Calculated properties

At the r²SCAN level, Zn4Cu2Li3 (space group P-3m1) shows a ρ_ph(300 K) along the best-conducting direction (r2SCAN, SOC-corrected where applicable) of 6.27 micro-ohm cm.

According to r²SCAN, B2 GaRh has a ρ_ph(300 K) along the best-conducting direction (r2SCAN, SOC-corrected where applicable) of 12.79 micro-ohm cm.

At the r²SCAN level, CsCl-type AlSc shows a ρ_ph(300 K) along the best-conducting direction (r2SCAN, SOC-corrected where applicable) of 14.64 micro-ohm cm.

According to r²SCAN, La3S4 (space group I4/mmm) has a ρ_ph(300 K) along the best-conducting direction (r2SCAN, SOC-corrected where applicable) of 31.83 micro-ohm cm.

At the r²SCAN level, Sc4N3 (space group R-3m) shows a ρ_ph(300 K) along the best-conducting direction (r2SCAN, SOC-corrected where applicable) of 16.67 micro-ohm cm.

At the r²SCAN level, Cd2Pd15La2 (space group R-3m) (spin-orbit: if heavy) shows a ρ_ph(300 K) along the best-conducting direction (r2SCAN, SOC-corrected where applicable) of 59.52 micro-ohm cm, a resistivity along the most resistive direction divided by that along the least resistive (r²SCAN, any spin-orbit correction included) of 1.69, an electrical resistivity due to phonon scattering at 77 K in the Ziman approximation, using r2SCAN with any correction for spin-orbit interaction of 15.29 micro-ohm cm, a r2SCAN phonon-limited temperature coefficient of resistivity α at 300 K with any correction for spin-orbit coupling of 0.342 % per K, an electron Drude lifetime τ_D at T = 300 K from r2SCAN, with spin–orbit correction if any of 8.3 fs and an unscreened plasma frequency (r2SCAN, spin-orbit corrected where applicable) of 2.93 eV.

According to r²SCAN, RhMg2Er2 (space group I4/mmm) has a ρ_ph(300 K) along the best-conducting direction (r2SCAN, SOC-corrected where applicable) of 14.80 micro-ohm cm.

At the r²SCAN level, In2NiCa (space group Cmcm) shows a ρ_ph(300 K) along the best-conducting direction (r2SCAN, SOC-corrected where applicable) of 10.43 micro-ohm cm.